Computed values

DFT-r2SCAN predicts that Co10GaB3 [Fm-3m, no. 225] has a K0 of 228 GPa.
DFT-r2SCAN gives Zr3MoN6 [Cmc2_1, no. 36] a K0 of 189 GPa.
DFT-r2SCAN predicts that Mn3NiP2 [Pmc21] has a K0 of 98 GPa.
r2SCAN+rVV10 predicts that ordered PbBr0.5Cl1.5 [C2/m, no. 12] has a K0 of 10 GPa.
DFT-r2SCAN gives Pd5SiSb [P4/mmm, no. 123] a K0 of 168 GPa.
DFT-r2SCAN predicts that MgZn7O8 [Cm] has a K0 of 147 GPa.
r2SCAN+rVV10 predicts that Rb2Hf3Te6 [C2/m, no. 12] has a K0 of 32 GPa.
r2SCAN+U gives GaTiF6 [P-1, no. 2] a K0 of 29 GPa.
DFT-r2SCAN predicts that Sc3Bi2S [P-3m1, no. 164] has a K0 of 73 GPa.
r2SCAN+rVV10 predicts that SrZnGe2 [Cmcm] has a K0 of 60 GPa.
r2SCAN+rVV10 predicts that SrY2Si3O10 [P-1, no. 2] has a K0 of 88 GPa.
DFT-r2SCAN gives SrSiN2 [P21/c] a K0 of 110 GPa.
r2SCAN+rVV10 gives BN (boron nitride) [F-43m, no. 216] a K0 of 395 GPa. In experiments on it, the bulk modulus is 400 GPa (zinc blende, 300 K, adiabatic, derived from elastic constants).
DFT (LDA) gives monoclinic silver sulfide a K0 of 64 GPa.
DFT-r2SCAN predicts that Sr2NiRh3 [R-3m, no. 166] has a K0 of 106 GPa.
DFT-r2SCAN gives Y7Ru2Te2 [Imm2] a K0 of 65 GPa.
DFT-r2SCAN gives V2OsC [P63/mmc] a K0 of 305 GPa.
r2SCAN+rVV10 predicts that Ba5In2Bi6 [Pbam] has a K0 of 30 GPa.
r2SCAN+rVV10 predicts that Hf5Al3C [P6_3/mcm, no. 193] has a K0 of 126 GPa.
r2SCAN+rVV10 predicts that Ag2HgGeSeS3 [Cm, no. 8] has a K0 of 49 GPa.
DFT-PBEsol predicts that SmCo2Si2 [I4/mmm, no. 139] has a K0 of 154 GPa.
DFT-r2SCAN gives Fe6Co [R-3m, no. 166] a K0 of 187 GPa.
DFT-r2SCAN gives Sc7Ge2Te2 [Imm2, no. 44] a K0 of 76 GPa.
DFT-PBEsol predicts that Ti5Al2C3 [R-3m] has a K0 of 158 GPa.
r2SCAN+rVV10 gives LiBiSn3Te5 [R3m, no. 160] a K0 of 36 GPa.
DFT-r2SCAN predicts that Pb3UO6 [Pnma, no. 62] has a K0 of 64 GPa.
DFT-r2SCAN predicts that CoPdGe2 [Pmc2_1, no. 26] has a K0 of 138 GPa.
DFT-r2SCAN gives Zr3NbSe8 [R-3m, no. 166] a K0 of 23 GPa.
DFT-r2SCAN predicts that Ca2Ni3Ge2 [Pmma, no. 51] has a K0 of 84 GPa.
DFT-r2SCAN predicts that Mg2Ag6In [P4_2/mnm, no. 136] has a K0 of 85 GPa.
DFT-r2SCAN gives ZrNiSi2 [Pbam, no. 55] a K0 of 164 GPa.
DFT-r2SCAN gives PbNb2O6 (lead metaniobate) [C2/c, no. 15] a K0 of 105 GPa.